[DFT-HSE06] Ge dangling bond (backed by two Si and one Ge) with added OH near the interface of SiO2 on relaxed Si0.5Ge0.5(001), 0.5 Å deep in Si0.5Ge0.5, measured from interface 2 (remark: one site in one model; the passivant doesn't stay bonded at the defect; the defect moves or rebonds away from this site; its rebonding leaves an atom further out short of a bond; its depth differs with its charge; this method missed its lab check): isotropic Ge-73 hyperfine coupling of the atom with the most spin (charge state -1) = -244.5 MHz
[DD-PBE0 on HSE06 geometries] C-type yttrium(III) oxide, (N_O–Al_Y) defect complex, charge +2, spin 1/2, on the Y site with 6 O at a mean 2.28 Å, about C1 symmetry, nucleus: O with 1 Al at 1.81 Å and 3 Y at 2.30 to 2.45 Å, 2.73 Å from the atom with the most spin: isotropic ¹⁷O hyperfine coupling a = -3.98 MHz, axial ¹⁷O hyperfine coupling b (A∥ = a + 2b) = -2.28 MHz, quadrupole coupling eQVzz/h of ¹⁷O = -1.94 MHz, net spin on the atom (in its Voronoi cell) = 0.012 electrons
[DFT-PBEsol] a 5-atom Nb cluster on bare wurtzite ZnO(10-10), lowest form found, unreacted with the surface (remark: the same calculation in r2SCAN+rVV10 missed its lab check; a larger cell may hold a lower, longer shape; rests on an intact structure that is metastable against reacting with the surface): binding energy per atom against isolated adatoms (positive if bound) = 1.86 eV, energy to detach one atom as an isolated adatom = 2.48 eV, energy per atom relative to the bulk metal = 1.92 eV
[DFT-HSE06] Al0.25Ga0.75N capped with Si3N4 on its polar surfaces, N atom (bonded to 1 H at 1.02 Å and 2 Si at 1.75 to 1.81 Å; 2.7 Å from the defect's centre; 2.2 Å into the amorphous Si3N4 from the interface at the N face (000-1) of Al0.25Ga0.75N) at an N vacancy (charge -1; 3.7 Å into the amorphous Si3N4 from the interface at the N face (000-1) of Al0.25Ga0.75N) in a stack (remark: one small model of the interface): intrinsic-atomic-orbital (IAO) charge of N (ground state) = -0.97 e
[r2SCAN on HSE06 geometries] magnesia (MgO), Pt_Mg, charge +1, spin 1/2, about D4h symmetry, nucleus: O with 1 Pt at 2.06 Å and 5 Mg at 2.13 to 2.18 Å, 2.06 Å from the atom with the most spin, mean of 4 alike (remark: in a test radical the isotropic part was over 25% off the all-electron value): isotropic ¹⁷O hyperfine coupling a = -9.49 MHz, axial ¹⁷O hyperfine coupling b (A∥ = a + 2b) = -2.63 MHz
[rev-vdW-DF2] N2H4(ads) on Ru(10-15) at a preadsorbed dmpd coverage of 1.2 nm⁻², 1.69 nm² cell, dmpd: 2,4-dimethylpentadienyl (remark: this method missed its lab check on clean surfaces): adsorption energy (negative if bound) = -1.65 eV
[r2SCAN+rVV10] amorphous SiO2 with 1.4 free OH per nm², etch step (*O)Si(OH)3 + H2O(g) + H2O(g) → *OH + H2O(g) + Si(OH)4(g) (H2O breaking the last Si-O back bond, with a second H2O as the proton's relay; once the site has reacted with 2 H2O), at the Si that starts bonded to O at 1.62, O at 1.63, O at 1.63 and O at 1.64 Å, whose 1.64 Å bond breaks, 1.45 nm² cell (remark: one patch of a glass that a learned potential made; one site of one small amorphous model; the surface is metastable, as it has a lower form): change in the cell's outward dipole (after the step, with any gaseous product gone, from the surface before the step) = 0.16 e Å
[DFT-r2SCAN] hexagonal vanadium mononitride (VN) (space group P-6m2), indium diffusing by the vacancy mechanism, occupying the V lattice site, associated with a missing V atom (remark: not checked against measurements; a structure wasn't relaxed in its final electronic state): solute-vacancy binding energy (positive if they attract) = 0.80 eV